Calculated properties

BeZnSn2As4 (space group I-4), at 300 K
functional: DFT-r2SCAN
a-axis lattice thermal conductivity of a single 100 nm grain: 7.4 W/m·K
intragrain lattice thermal conductivity along b for a grain size of 100 nm: 7.4 W/m·K
lattice thermal conductivity along the c axis within a single 100 nm grain: 6.0 W/m·K

B3 Cs1 O9 Zn4 (space group P2/c), T/K = 300
functional: DFT-r2SCAN
a-axis lattice thermal conductivity of a single 100 nm grain: 1.2 W/m·K
intragrain lattice thermal conductivity along b for a grain size of 100 nm: 1.8 W/m·K
lattice thermal conductivity along the c axis within a single 100 nm grain: 1.1 W/m·K